DFT results

r²SCAN predicts that the Ba2SrSb2 (10-11) surface [P-3m1] (film thickness 12.3 Å) has an electron affinity of 1.6 eV.